Simulation summary

Crystal  Case  Functional  Remark  Result
neutral Ru atom interacting with a neutral Tl atom in vacuum  μ < 0 if Tl is δ−, lowest-energy electronic solution found  scalar-relativistic r²SCAN  -  dipole moment μ at an interatomic distance of 0.9 Å -1.26 D; dipole moment μ at an interatomic distance of 1 Å -1.88 D; dipole moment μ at an interatomic distance of 1.1 Å -2.59 D; dipole moment μ at an interatomic distance of 1.2 Å -1.74 D; dipole moment μ at an interatomic distance of 1.3 Å -1.31 D; dipole moment μ at an interatomic distance of 1.4 Å -0.99 D
gaseous Si(CH3)2(N(CH3)2)(NHSi(NH2)3)  -  ωB97X-D3(BJ)  -  μ$_{tot}$ 0.62 D
gaseous InMe2(iPr)  -  PBE0-D3(BJ)  -  molecular dipole 0.23 D; HOMO energy, E$_{HOMO}$ -6.33 eV; calculated HOMO–LUMO gap 5.37 eV; zero-point vibrational energy 426.5 kJ/mol; S°(298 K) 454 J/(mol K); harmonic vibrational frequency of the most intense IR band 3004 1/cm
neutral Sn atom interacting with a neutral La atom in vacuum  μ < 0 if La is δ−, lowest-energy electronic solution found  scalar-relativistic r²SCAN  -  dipole moment μ at an interatomic distance of 1.4 Å 6.43 D; dipole moment μ at an interatomic distance of 1.5 Å 6.44 D; dipole moment μ at an interatomic distance of 1.6 Å 5.76 D; dipole moment μ at an interatomic distance of 1.8 Å 3.59 D; dipole moment μ at an interatomic distance of 2 Å 1.52 D; dipole moment μ at an interatomic distance of 2.2 Å 4.06 D
neutral Be atom interacting with a neutral Se atom in vacuum  μ < 0 if Se is δ−, lowest-energy electronic solution found  scalar-relativistic r²SCAN  -  dipole moment μ at an interatomic distance of 0.35 Å 4.61 D; dipole moment μ at an interatomic distance of 0.4 Å 4.00 D; dipole moment μ at an interatomic distance of 0.45 Å 2.69 D; dipole moment μ at an interatomic distance of 0.5 Å 1.94 D; dipole moment μ at an interatomic distance of 0.6 Å 1.53 D; dipole moment μ at an interatomic distance of 0.7 Å 1.39 D
gaseous CoF  -  PBE0-D3(BJ)  -  molecular dipole 4.08 D; HOMO energy, E$_{HOMO}$ -6.04 eV; calculated HOMO–LUMO gap 2.81 eV; zero-point vibrational energy 4.0 kJ/mol; S°(298 K) 232 J/(mol K); harmonic vibrational frequency of the most intense IR band 666 1/cm
gaseous SbH2(SH)  name: dihydrido(sulfanyl)antimony  ωB97M-V without VV10//ωB97X-D3(BJ)  -  μ$_{tot}$ 1.50 D
gaseous Sc(dmp)3  dmp: 3-dimethylaminopropyl  PBE0-D3(BJ)  -  molecular dipole 2.46 D; HOMO energy, E$_{HOMO}$ -4.97 eV; calculated HOMO–LUMO gap 4.67 eV; zero-point vibrational energy 1316.3 kJ/mol; S°(298 K) 669 J/(mol K); harmonic vibrational frequency of the most intense IR band 2987 1/cm
gaseous Zr(OH)2  name: dihydroxozirconium  ωB97M-V without VV10//ωB97X-D3(BJ)  a ground state's spin is unsure  μ$_{tot}$ 1.08 D
gaseous BiH2(NCO)  -  PBE0-D3(BJ)  -  molecular dipole 4.12 D; HOMO energy, E$_{HOMO}$ -7.81 eV; calculated HOMO–LUMO gap 6.07 eV; zero-point vibrational energy 67.0 kJ/mol; S°(298 K) 329 J/(mol K); harmonic vibrational frequency of the most intense IR band 2318 1/cm
gaseous NiHCl(PF3)3  -  ωB97X-D3(BJ)  -  μ$_{tot}$ 3.03 D
gaseous NbF4(NiPr2)  -  PBE0-D3(BJ)  -  molecular dipole 5.24 D; HOMO energy, E$_{HOMO}$ -7.81 eV; calculated HOMO–LUMO gap 5.57 eV; zero-point vibrational energy 536.7 kJ/mol; S°(298 K) 529 J/(mol K); harmonic vibrational frequency of the most intense IR band 687 1/cm
gaseous C2N2  name: cyanogen  ωB97M-V without VV10//ωB97X-D3(BJ)  -  μ$_{tot}$ 0.00 D; mean static electronic polarizability volume α′ 4.89 Å³
an isolated pair of neutral Be and Ga atoms  lowest electronic state found, positive if the Ga end is positive  scalar-relativistic r²SCAN  -  dipole moment μ at an interatomic distance of 0.8 Å 0.44 D; dipole moment μ at an interatomic distance of 0.9 Å 0.55 D; dipole moment μ at an interatomic distance of 1 Å 0.62 D; dipole moment μ at an interatomic distance of 1.1 Å 0.61 D; dipole moment μ at an interatomic distance of 1.2 Å 0.48 D; dipole moment μ at an interatomic distance of 1.3 Å 0.29 D
gaseous TaF5(PMe3)  -  PBE0-D3(BJ)  -  molecular dipole 6.33 D; HOMO energy, E$_{HOMO}$ -8.22 eV; calculated HOMO–LUMO gap 6.74 eV; zero-point vibrational energy 329.3 kJ/mol; S°(298 K) 524 J/(mol K); harmonic vibrational frequency of the most intense IR band 629 1/cm
an isolated pair of neutral Si and I atoms  lowest electronic state found, positive if the I end is positive  scalar-relativistic r²SCAN  -  dipole moment μ at an interatomic distance of 2 Å 1.64 D; dipole moment μ at an interatomic distance of 2.2 Å 0.78 D